crystal, space group, functional, bulk modulus [GPa]
Pb4CGe3, Amm2, PET-OMAD-S (machine-learned potential), 24
CaAgTeCl, R-3m, LDA, 58